DFT results

Task: estimate the r²SCAN result for a Zn atom (bonded to 4 O; 3.51 Å from the defect) at interstitial H (charge -1; as H on metal; nearest metals Zn at 1.7 Å, In at 1.9 Å, Ga at 2.9 Å, In at 3.1 Å and Ga at 3.5 Å) in a-InGaZnO4 cooled at a rate of 270 × 10¹² K/s (remark: such values missed their lab check; a learned potential made the glass; usually not the lowest form at this charge; includes a lasting rearrangement of the glass).
Answer: zinc-67 quadrupolar coupling C_Q 19.0 MHz and quadrupole asymmetry parameter η 0.40

Q: What does r²SCAN give for a Zn atom (bonded to 4 O; 2.05 Å from the defect) at an O vacancy (charge 0; the missing O was bonded to 2 In, 1 Ga and 1 Zn; nearest metals Ga at 1.5 Å, In at 1.9 Å, Zn at 2.0 Å, In at 2.6 Å and Ga at 3.0 Å) in amorphous InGaZnO_x (In/Ga/Zn molar ratio 3/1/2) (remark: such values missed their lab check; a learned potential made the glass)?
A: The zinc-67 quadrupolar coupling C_Q is 28.1 MHz and the quadrupole asymmetry parameter η is 0.59.

Q: What does r²SCAN give for a Zn atom (bonded to 4 O; 3.79 Å from the defect) at an O vacancy (charge 0; the missing O was bonded to 2 In, 1 Ga and 1 Zn; nearest metals In at 1.7 Å, Zn at 1.9 Å, In at 2.5 Å, Ga at 2.6 Å and Zn at 3.5 Å) in amorphous In-Ga-Zn oxide (In:Ga:Zn = 4:2:3) (remark: such values missed their lab check; a learned potential made the glass; it may ionize in a larger cell)?
A: The zinc-67 quadrupolar coupling C_Q is 26.6 MHz and the quadrupole asymmetry parameter η is 0.27.

Q: What does LAK on r2SCAN geometries give for a Zn atom (bonded to 4 O at 1.97 to 2.01 Å) in amorphous In-Zn oxide (In:Zn = 1:5) (defect-free, quenched sample 2) (remark: such values missed their lab check; a learned potential made the glass)?
A: The zinc-67 quadrupolar coupling C_Q is -17.2 MHz.

Task: estimate the r²SCAN result for a Zn atom (bonded to 6 O; to 4 O without the defect; 3.94 Å from the defect) at an O vacancy (charge 0; the missing O was bonded to 1 In and 2 Ga; nearest metals Ga at 1.5 Å, Ga at 1.6 Å, In at 2.7 Å, Zn at 3.3 Å and In at 3.5 Å) in amorphous InGaZnO_x (In/Ga/Zn molar ratio 1/3/2) (remark: such values missed their lab check; a learned potential made the glass).
Answer: zinc-67 quadrupolar coupling C_Q -20.5 MHz and quadrupole asymmetry parameter η 0.83

Task: estimate the r²SCAN result for a Zn atom (bonded to 4 O; 3.62 Å from the defect) at interstitial H (charge +1; as a hydroxyl; nearest metals Zn at 2.5 Å, In at 2.6 Å, Ga at 2.7 Å, In at 2.8 Å and Zn at 2.9 Å) in amorphous In-Ga-Zn oxide (In:Ga:Zn = 1:1:4) (remark: such values missed their lab check; a learned potential made the glass).
Answer: zinc-67 quadrupolar coupling C_Q 25.2 MHz and quadrupole asymmetry parameter η 0.43

Task: estimate the LAK on r2SCAN geometries result for a Zn atom (bonded to 3 O and 1 H; to 4 O without the defect; 1.77 Å from the defect) at an O vacancy holding two H (charge +2; as one H on metal and a hydroxyl; the missing O was bonded to 4 Zn; nearest metals Zn at 2.1 Å, Zn at 2.2 Å, Zn at 2.3 Å, Zn at 2.8 Å and Zn at 3.7 Å) in amorphous GaZnO_x (Ga/Zn = 1/5) (remark: such values missed their lab check; a learned potential made the glass).
Answer: zinc-67 quadrupolar coupling C_Q -22.0 MHz

Q: What does r²SCAN give for a Zn atom (bonded to 4 O and 1 H; to 4 O without the defect; 1.99 Å from the defect) at an O vacancy holding two H (charge 0; as two H on metals; the missing O was bonded to 2 In and 1 Zn; nearest metals In at 2.1 Å, In at 2.1 Å, Zn at 2.2 Å, In at 3.2 Å and Zn at 3.2 Å) in amorphous InGaZnO_x (In/Ga/Zn molar ratio 5/1/3) (remark: such values missed their lab check; a learned potential made the glass)?
A: The zinc-67 quadrupolar coupling C_Q is 17.3 MHz and the quadrupole asymmetry parameter η is 0.71.

Q: What does LAK on r2SCAN geometries give for a Zn atom (bonded to 3 O; 3.03 Å from the defect) at interstitial H (charge +1; as a hydroxyl; nearest metals Zn at 2.3 Å, In at 2.5 Å, Zn at 2.7 Å, Zn at 2.7 Å and Zn at 2.8 Å) in amorphous InZnO_x (In/Zn = 1/3) (remark: such values missed their lab check; a learned potential made the glass; includes a lasting rearrangement of the glass)?
A: The zinc-67 quadrupolar coupling C_Q is 51.7 MHz.

Q: What does r²SCAN give for a Zn atom (bonded to 4 O at 1.91 to 2.12 Å) in amorphous InGaZnO_x (In/Ga/Zn molar ratio 1/1/2) (defect-free, quenched sample 3) (remark: such values missed their lab check; a learned potential made the glass; the sign means little, as η is near 1)?
A: The zinc-67 quadrupolar coupling C_Q is -16.8 MHz and the quadrupole asymmetry parameter η is 0.99.

Q: What does HSE06 on r2SCAN geometries give for a Zn atom (bonded to 4 O; 2.94 Å from the defect) at an O vacancy holding one H (charge -1; as H on metal; the missing O was bonded to 1 Ga and 3 Zn; nearest metals Zn at 1.5 Å, Zn at 1.6 Å, Zn at 1.8 Å, Zn at 2.0 Å and Zn at 3.3 Å) in amorphous GaZnO_x (Ga/Zn = 1/2) (remark: such values missed their lab check; a learned potential made the glass; metals trap two of the electrons, and in HSE06 such forms are almost never as stable as charge +1)?
A: The zinc-67 quadrupolar coupling C_Q is 27.1 MHz.

Task: estimate the LAK on r2SCAN geometries result for a Zn atom (bonded to 4 O; 2.65 Å from the defect) at an O vacancy holding one H (charge -1; as H on metal; the missing O was bonded to 1 Ga and 2 Zn; nearest metals Zn at 1.6 Å, Ga at 1.6 Å, Zn at 2.2 Å, Zn at 2.6 Å and In at 3.3 Å) in amorphous InGaZnO_x (In/Ga/Zn molar ratio 2/1/1) (remark: such values missed their lab check; a learned potential made the glass; the structure isn't a minimum in HSE06; it may ionize in a larger cell; metals trap two of the electrons, and in HSE06 such forms are almost never as stable as charge +1).
Answer: zinc-67 quadrupolar coupling C_Q 40.6 MHz

Task: estimate the HSE06 on r2SCAN geometries result for a Zn atom (bonded to 4 O at 1.92 to 2.13 Å) in amorphous InGaZnO_x (In/Ga/Zn molar ratio 1/3/6) (defect-free, quenched sample 4) (remark: such values missed their lab check; a learned potential made the glass).
Answer: zinc-67 quadrupolar coupling C_Q 37.8 MHz

Q: What does r2SCAN with semicore states give for a Zn atom (bonded to 4 O at 1.89 to 1.98 Å) in amorphous InZnO_x (In/Zn = 1/1) (defect-free, quenched sample 2) (remark: such values missed their lab check; a learned potential made the glass)?
A: The zinc-67 quadrupolar coupling C_Q is -16.2 MHz.

Q: What does r²SCAN give for a Zn atom (bonded to 4 O; 2.50 Å from the defect) at interstitial H (charge +1; as a hydroxyl; nearest metals Zn at 2.5 Å, Zn at 2.5 Å, In at 2.7 Å, In at 2.9 Å and Zn at 3.1 Å) in amorphous InZnO_x (In/Zn = 1/2) (remark: such values missed their lab check; a learned potential made the glass; includes a lasting rearrangement of the glass)?
A: The zinc-67 quadrupolar coupling C_Q is -28.2 MHz and the quadrupole asymmetry parameter η is 0.75.